First-principles data

Calculations on randomly distributed Ta_Mo substitutional defects in cubic molybdenum (Mo) (Im-3m) (N_defects/N_sites = 12.0/100) with r2SCAN on PBEsol geometries yield a density of states at the Fermi level of 0.46 states/(eV atom).

With DFT-PBEsol, we obtain for randomly distributed B interstitials in cubic ruthenium aluminide (RuAl) (Pm-3m) (N_defects/N_sites = 6.1/100) a density of states at the Fermi level of 0.61 states/(eV atom).